First-principles data

Task: estimate the PBEsol result for the band of the symmetric Si-Cl stretch of Cl bonded to Si (one mode per cell) at the reacting site before the step O-H* + O-SiCl3* → (O)2SiCl2* + HCl (earlier: SiCl4 binds at O-H and loses Cl as HCl) on amorphous SiO2 with 4.1 OH/nm² (1.5 nm² cell) (remark: one small patch, and a learned potential made the glass).
Answer: d_avg of the bonds involved in the stretching mode 2.027 angstrom